DFT results

monoclinic Hg1 Mg4 Pb1 Se4 Te2 in Cm, +3% biaxial strain in (010), no Poisson relaxation
functional: DD-RSH-CAM
calculated E_gap: 1.9 eV